Computed values

When Mn2Fe3Ni2 (space group I4mm) is calculated with MACE-MPA-0 (machine-learned potential), the Voigt–Reuss–Hill shear modulus is 87.15 GPa, the polycrystalline Young's modulus (Hill) is 220.6 GPa, the C11 is 297.3 GPa, the C12 is 37.82 GPa, the C13 is 120.4 GPa and the C33 is 265.7 GPa.